Calculated properties

Task: estimate the G0W0+BSE result for alpha-cristobalite silicon(IV) oxide (+0.5% equibiaxial strain in (001)).
Answer: Eb (lowest direct exciton) 1.307 eV and n at 589 nm including e–h interaction 1.470
As measured, unstrained SiO2 (low-cristobalite, P41212) has a refractive index of 1.487 (at 589 nm, 298 K, synthetic, mean index, white light, immersion). As measured, unstrained SiO2 (α-quartz, P3121) has an exciton binding energy of 0.6 eV (single crystal, approximate, absorption edge minus first exciton peak).